Computed values

crystal  case  functional  remark  segregation energy from a substitutional site in bulk CuAl2 (negative if bound) [eV]
CuAl$_{2}$ (θ phase) (211) twin boundary with Ge on Al sites  solute on the Al site 0.7 Å away from the interface plane, boundary area of 0.74 nm² per solute atom  r2SCAN  not checked against measurements  -0.02